According to MACE-MPA-0 (machine-learned potential), lanthanum hexaboride (Pm3̄m, #221) has a shear modulus (Hill average) of 104.3 GPa, a Young's modulus (Hill average) of 267.0 GPa, an elastic constant C11 of 417.9 GPa, an elastic constant C12 of 94.19 GPa, an elastic constant C44 of 77.14 GPa and a Poisson's ratio (Hill average) of 0.280. Experimentally, LaB6 (Pm-3m) has a Young's modulus of 400 GPa, a C11 of 474 GPa (single crystal, 200 K, ultrasonic), a C12 of 18 GPa (single crystal, 200 K, ultrasonic), a C44 of 90.1 GPa (single crystal, 300 K, sound velocity) and a Poisson's ratio of 0.2.